Calculated properties

According to HSE06, diffusion of interstitial Sb in zircon (ZrSiO4) (path: the lowest for long-range travel along one line, charge +3) (remark: not checked against measurements) has a lowest principal value of the saddle's elastic dipole less the ground state's orientation average (positive if it expands the crystal) of -5.2 eV, a middle principal value of the saddle's elastic dipole less the ground state's orientation average (positive if it expands the crystal) of -5.0 eV and a highest principal value of the saddle's elastic dipole less the ground state's orientation average (positive if it expands the crystal) of 1.8 eV. According to r2SCAN, diffusion of interstitial Ta in monoclinic zirconia (P21/c, #14) (path: the lowest for long-range travel along one line, charge +2) (remark: a rival form or path lies close; the supercell may bias an open shell's anisotropy; not checked against measurements) has a lowest principal value of the saddle's elastic dipole less the ground state's orientation average (positive if it expands the crystal) of -9.3 eV, a middle principal value of the saddle's elastic dipole less the ground state's orientation average (positive if it expands the crystal) of 5.6 eV and a highest principal value of the saddle's elastic dipole less the ground state's orientation average (positive if it expands the crystal) of 17.5 eV. According to r2SCAN, Ni migration by the interstitial mechanism in theta-Al2O3 (C2/m) (path: the lowest for long-range travel along one line, charge 0) (remark: not checked against measurements) has a lowest principal value of the saddle's elastic dipole less the ground state's orientation average (positive if it expands the crystal) of -3.8 eV, a middle principal value of the saddle's elastic dipole less the ground state's orientation average (positive if it expands the crystal) of -1.4 eV and a highest principal value of the saddle's elastic dipole less the ground state's orientation average (positive if it expands the crystal) of 2.1 eV. According to r2SCAN, vacancy-mediated Fe diffusion on the Sc sublattice in cubic scandium oxide (path: the lowest for long-range travel, charge -3) (remark: a rival form or path lies close; the supercell may bias an open shell's anisotropy; not checked against measurements) has a lowest principal value of the saddle's elastic dipole less the ground state's orientation average (positive if it expands the crystal) of -8.9 eV, a middle principal value of the saddle's elastic dipole less the ground state's orientation average (positive if it expands the crystal) of -2.1 eV and a highest principal value of the saddle's elastic dipole less the ground state's orientation average (positive if it expands the crystal) of 5.4 eV. According to HSE06, Cr migration by the interstitial mechanism in BN (F-43m) (path: the lowest for long-range travel, charge 0) (remark: not checked against measurements) has a lowest principal value of the saddle's elastic dipole less the ground state's orientation average (positive if it expands the crystal) of -29.5 eV, a middle principal value of the saddle's elastic dipole less the ground state's orientation average (positive if it expands the crystal) of 3.5 eV and a highest principal value of the saddle's elastic dipole less the ground state's orientation average (positive if it expands the crystal) of 47.4 eV. According to RPBE, vacancy-mediated Au diffusion on the Ni sublattice in fcc nickel (path: the lowest for long-range travel) (remark: this method missed its lab check) has a lowest principal value of the saddle's elastic dipole less the ground state's orientation average (positive if it expands the crystal) of -1.6 eV, a middle principal value of the saddle's elastic dipole less the ground state's orientation average (positive if it expands the crystal) of 0.5 eV and a highest principal value of the saddle's elastic dipole less the ground state's orientation average (positive if it expands the crystal) of 7.6 eV. At the PBEsol level, diffusion of interstitial He in zinc blende aluminum arsenide (path: the lowest for long-range travel, charge 0) (remark: not checked against measurements) shows a lowest principal value of the saddle's elastic dipole less the ground state's orientation average (positive if it expands the crystal) of -2.0 eV, a middle principal value of the saddle's elastic dipole less the ground state's orientation average (positive if it expands the crystal) of 2.8 eV and a highest principal value of the saddle's elastic dipole less the ground state's orientation average (positive if it expands the crystal) of 2.8 eV. According to PBEsol, Zn migration by the vacancy mechanism in zinc-blende GaAs (F-43m) (path: the lowest for long-range travel, on Ga's site, paired with a vacancy of Ga, charge -4) (remark: the pair may not be bound; a rival form or path lies close; the same calculation in r2SCAN missed its lab check) has a lowest principal value of the saddle's elastic dipole less the ground state's orientation average (positive if it expands the crystal) of -4.0 eV, a middle principal value of the saddle's elastic dipole less the ground state's orientation average (positive if it expands the crystal) of 0.5 eV and a highest principal value of the saddle's elastic dipole less the ground state's orientation average (positive if it expands the crystal) of 4.3 eV. At the r2SCAN level, diffusion of interstitial Ni in sinoite (disilicon dinitride oxide) (path: the lowest for long-range travel along one line, charge 0) (remark: a rival form or path lies close; not checked against measurements) shows a lowest principal value of the saddle's elastic dipole less the ground state's orientation average (positive if it expands the crystal) of 1.5 eV, a middle principal value of the saddle's elastic dipole less the ground state's orientation average (positive if it expands the crystal) of 2.7 eV and a highest principal value of the saddle's elastic dipole less the ground state's orientation average (positive if it expands the crystal) of 5.4 eV. At the r2SCAN level, diffusion of interstitial Zn in magnesium oxide (Fm-3m, #225) (path: the lowest for long-range travel, charge 0) (remark: not checked against measurements) shows a lowest principal value of the saddle's elastic dipole less the ground state's orientation average (positive if it expands the crystal) of -5.1 eV, a middle principal value of the saddle's elastic dipole less the ground state's orientation average (positive if it expands the crystal) of 0.2 eV and a highest principal value of the saddle's elastic dipole less the ground state's orientation average (positive if it expands the crystal) of 15.9 eV. At the PBEsol level, diffusion of interstitial Zr in zircon-type hafnium silicate (path: the lowest for long-range travel along one line, charge +4) (remark: a rival form or path lies close; not checked against measurements) shows a lowest principal value of the saddle's elastic dipole less the ground state's orientation average (positive if it expands the crystal) of -19.5 eV, a middle principal value of the saddle's elastic dipole less the ground state's orientation average (positive if it expands the crystal) of 5.9 eV and a highest principal value of the saddle's elastic dipole less the ground state's orientation average (positive if it expands the crystal) of 11.0 eV. At the HSE06 level, Ga migration by the vacancy mechanism in zinc-blende ZnS (F-43m) (path: the lowest for long-range travel, on Zn's site, paired with a vacancy of Zn, charge -1) (remark: not checked against measurements) shows a lowest principal value of the saddle's elastic dipole less the ground state's orientation average (positive if it expands the crystal) of -6.1 eV, a middle principal value of the saddle's elastic dipole less the ground state's orientation average (positive if it expands the crystal) of -3.7 eV and a highest principal value of the saddle's elastic dipole less the ground state's orientation average (positive if it expands the crystal) of 2.1 eV. According to DD-r²SCAN, Pt migration by the interstitial mechanism in CuAu-I ordered InGaAs2 (P-4m2) (an ordered alloy, path: the lowest for long-range travel, charge 0) (remark: a rival form or path lies close; not checked against measurements) has a lowest principal value of the saddle's elastic dipole less the ground state's orientation average (positive if it expands the crystal) of -4.3 eV, a middle principal value of the saddle's elastic dipole less the ground state's orientation average (positive if it expands the crystal) of -0.4 eV and a highest principal value of the saddle's elastic dipole less the ground state's orientation average (positive if it expands the crystal) of 3.6 eV. According to RPBE, diffusion of interstitial N in rock salt tantalum carbide (path: the lowest for long-range travel) (remark: not checked against measurements) has a lowest principal value of the saddle's elastic dipole less the ground state's orientation average (positive if it expands the crystal) of -5.8 eV, a middle principal value of the saddle's elastic dipole less the ground state's orientation average (positive if it expands the crystal) of -0.4 eV and a highest principal value of the saddle's elastic dipole less the ground state's orientation average (positive if it expands the crystal) of -0.4 eV. At the r2SCAN level, vacancy-mediated Pt diffusion on the Ag sublattice in 3C-silver (path: the lowest for long-range travel) (remark: a rival form or path lies close; the same calculation in PBEsol missed its lab check) shows a lowest principal value of the saddle's elastic dipole less the ground state's orientation average (positive if it expands the crystal) of -0.4 eV, a middle principal value of the saddle's elastic dipole less the ground state's orientation average (positive if it expands the crystal) of 0.6 eV and a highest principal value of the saddle's elastic dipole less the ground state's orientation average (positive if it expands the crystal) of 6.5 eV. According to PBEsol, diffusion of interstitial Fe in anatase titanium dioxide (path: the lowest for long-range travel, charge +3) (remark: the supercell may bias an open shell's anisotropy; not checked against measurements) has a lowest principal value of the saddle's elastic dipole less the ground state's orientation average (positive if it expands the crystal) of -6.7 eV, a middle principal value of the saddle's elastic dipole less the ground state's orientation average (positive if it expands the crystal) of 1.8 eV and a highest principal value of the saddle's elastic dipole less the ground state's orientation average (positive if it expands the crystal) of 4.1 eV.